Q: What does DFT (PBEsol) give for a neutral Cu interstitial in Sr3Rh2Cu (R-3c) (24-atom cell)?
A: The density of states within about 0.4 eV of the Fermi level is 0.597 states/eV per atom.

Q: What does r2SCAN meta-GGA give for a scandium-for-niobium substitution (12-fold site) in Nb5As4 (I4/m) (1 in 15)?
A: The density of states within about 0.4 eV of the Fermi level is 0.505 states/eV per atom.

Q: What does DFT (PBEsol) give for a zinc-for-nickel substitution in PtNiCu2 (I4/mmm) (1 in 8)?
A: The density of states within about 0.4 eV of the Fermi level is 1.190 states/eV per atom.

Task: estimate the HISS result for Ti2NbZn (I4/mmm).
Answer: density of states within about 0.4 eV of the Fermi level 0.650 states/eV per atom

Task: estimate the HSE06 hybrid DFT result for a neutral carbon self-interstitial in MgSc2CSb (P4/mmm) (30-atom cell).
Answer: density of states within about 0.4 eV of the Fermi level 0.260 states/eV per atom

Q: What does r2SCAN meta-GGA give for a sulfur-for-selenium substitution (4-fold site) in Fe3Se4 (R-3) (1 in 16)?
A: The density of states within about 0.4 eV of the Fermi level is 0.579 states/eV per atom, the spin polarisation near the Fermi level is -13.67 %, the net spin moment of the cell is 21.85 μB and the largest spin moment on one atom is 2.016 μB.

Task: estimate the r2SCAN+D3(BJ) result for an arsenic-for-sulfur substitution (next to 3 Mo) in TaMoSSe3 (P3m1) (1 in 6).
Answer: density of states within about 0.4 eV of the Fermi level 0.442 states/eV per atom

Task: estimate the DFT (PBEsol) result for Ta3NbC2N2 (P3m1).
Answer: density of states within about 0.4 eV of the Fermi level 0.575 states/eV per atom